Simulation summary

| Crystal | Symmetry | Method | DOS at the Fermi level [per eV per atom] |
|---|---|---|---|
| TaCoAs | P-62m | DFT (r2SCAN) | 0.70 |
| ZnAu<sub>2</sub>RhSc<sub>4</sub> | #166 | DFT (r2SCAN) | 0.61 |
| RuY<sub>2</sub> | #139 | r²SCAN+rVV10 | 0.39 |
| Ti<sub>4</sub>AlS<sub>8</sub> | #216 | DFT (r2SCAN) | 0.19 |
| HfTi4Rh | C2/m | DFT (r2SCAN) | 0.80 |
| InZrPd<sub>2</sub> | #225 | DFT (r2SCAN) | 0.65 |
| Mg14FeSn | Amm2 | DFT (r2SCAN) | 0.39 |
| Ni<sub>2</sub>Ti<sub>2</sub>Zr | #127 | DFT (r2SCAN) | 0.91 |